DFT results

Compound	Space group	Case	Method	Remark	Equilibrium activation energy for diffusion by the Al vacancy mechanism, relative to its most stable site (Nb-rich limit) [eV]	Activation energy for Al-vacancy-mediated diffusion at equilibrium under Al-rich conditions, referenced to the most stable site [eV]
niobium trialuminide	I4/mmm	sodium impurity atoms dissolved, element-rich limits at μi = μi(pure element) or where a vacancy formation energy reaches zero, other compounds neglected	RPBE on r²SCAN geometries	the same calculation in r2SCAN missed its lab check; this route is in doubt	2.80	4.45